Simulation summary

CaGa$_{2}$O$_{4}$ (Ama2, #40) by r2SCAN meta-GGA => density 4.23 g/cm³
CaMg4Sn5 (P4/mmm) by r2SCAN meta-GGA (remark: elastically unstable) => density 4.91 g/cm³
NiPtAu2 (P4mm) by r2SCAN meta-GGA => density 17.6 g/cm³
BaMgS$_{2}$ (Cmcm, #63) by r2SCAN+rVV10 (remark: elastically unstable) => density 3.60 g/cm³
CaAl (Pmmn, #59) by r2SCAN meta-GGA => density 2.13 g/cm³
Ca2NiRuO6 (C2/m) by r2SCAN+U => density 4.95 g/cm³
Sc$_{2}$MgPt$_{4}$In (P4/mmm, #123) by r2SCAN meta-GGA => density 12.3 g/cm³
Y$_{2}$MnCrO$_{6}$ (P2$_{1}$/c, #14) by r2SCAN+U (remark: elastically unstable) => density 5.69 g/cm³
La$_{2}$CuFeO$_{6}$ (R$\bar{3}$, #148) by r2SCAN+U => density 6.94 g/cm³
Ba6GaN (R-3) by r2SCAN meta-GGA => density 4.11 g/cm³
Sr$_{2}$Pt$_{3}$InSn$_{4}$ (P$\bar{4}$m2, #115) by r2SCAN meta-GGA => density 9.31 g/cm³
Ni$_{2}$CoGe (I4/mmm, #139) by r2SCAN meta-GGA => density 9.20 g/cm³
ScTiRhIr (F-43m) by r2SCAN meta-GGA (remark: elastically unstable) => density 10.3 g/cm³
Ni$_{2}$RhIrAl$_{4}$ (R$\bar{3}$m, #166) by r2SCAN meta-GGA (remark: elastically unstable) => density 8.51 g/cm³
BaCa$_{11}$ (P6/mmm, #191) by r2SCAN meta-GGA => density 1.76 g/cm³
SrGeAs2 (I-42d) by r2SCAN+rVV10 (remark: elastically unstable) => density 4.89 g/cm³
SrCu$_{4}$As$_{3}$ (P4/mmm, #123) by r2SCAN meta-GGA => density 6.80 g/cm³
Ta$_{3}$V$_{2}$Ge$_{3}$ (P6$_{3}$/mcm, #193) by r2SCAN meta-GGA => density 11.7 g/cm³
Y2RhIn3 (Pmm2) by r2SCAN meta-GGA => density 7.24 g/cm³
CoRhTiSe$_{4}$ (Cm, #8) by r2SCAN meta-GGA (remark: elastically unstable) => density 6.67 g/cm³
Ba$_{2}$Ti$_{6}$O$_{13}$ (C2/m, #12) by r2SCAN+U => density 4.74 g/cm³
Ba$_{2}$PdAg$_{3}$Sb$_{4}$ (P$\bar{4}$m2, #115) by r2SCAN+rVV10 => density 7.57 g/cm³
YCuP$_{2}$ (P4/nmm, #129) by r2SCAN meta-GGA => density 5.28 g/cm³
CoRe$_{2}$O$_{8}$ (P$\bar{3}$m1, #164) by r2SCAN+U+rVV10 => density 5.50 g/cm³ [measured: CoRe2O8 (phase not stated): density = 5.33 g/cm³]
CrN$_{6}$H$_{18}$I$_{7}$ (C2/m, #12) by r2SCAN+U+rVV10 => density 3.48 g/cm³
Hf$_{2}$NiRhCu$_{2}$Al$_{2}$ (P$\bar{4}$m2, #115) by r2SCAN meta-GGA => density 9.90 g/cm³
BaSF6 (C2) by r2SCAN meta-GGA (remark: elastically unstable) => density 3.90 g/cm³
Co8O2(TeO6)(AsO4)2 (P21/c) by r2SCAN+U => density 5.49 g/cm³
BaAg$_{2}$TeSe$_{4}$ (I222, #23) by r2SCAN+rVV10 (remark: elastically unstable) => density 5.83 g/cm³
Y$_{3}$AsS$_{6}$ (Cmc2$_{1}$, #36) by r2SCAN meta-GGA => density 3.71 g/cm³
Sr5In2Sn (I4/mcm) by r2SCAN meta-GGA => density 4.21 g/cm³
Ba5AuN (C2/c, no. 15) by r2SCAN meta-GGA => density 3.96 g/cm³